Computed values

Crystal & Symmetry & Method & Formation energy from the elements [eV atom⁻¹] \\
\hline
C$_{13}$H$_{13}$N$_{3}$O$_{5}$ & P$\bar{1}$, no. 2 & r2SCAN+rVV10 & -0.2 \\
ScNi$_{2}$Ge & Cmcm, no. 63 & DFT (r2SCAN) & -0.6 \\
Rb$_{3}$Er$_{3}$PaS$_{8}$ & R$\bar{3}$m, no. 166 & r2SCAN+rVV10 & -2.1 \\
Na4NpO4 & C2/m & DFT (r2SCAN) & -2.2 \\
CaAuSb & R3m, no. 160 & r2SCAN+rVV10 & -0.9 \\
Zr$_{2}$TcRu & Fm$\bar{3}$m, no. 225 & DFT (r2SCAN) & -0.6 \\
ZnMn$_{3}$O$_{10}$ & P1, no. 1 & r2SCAN+U+rVV10 & -1.4 \\
Sc$_{5}$PtCu$_{4}$ & P4/mmm, no. 123 & DFT (r2SCAN) & -0.5 \\
VS$_{2}$F$_{5}$ & P1, no. 1 & r2SCAN+U+rVV10 & -2.0 \\
TaNb$_{2}$Ge$_{6}$ & C222, no. 21 & DFT (r2SCAN) & -0.3 \\
CoRuRh$_{2}$ & Pmmm, no. 47 & DFT (r2SCAN) & 0.1 \\
KHgAlBr$_{4}$ & Imma, no. 74 & r2SCAN+rVV10 & -1.2 \\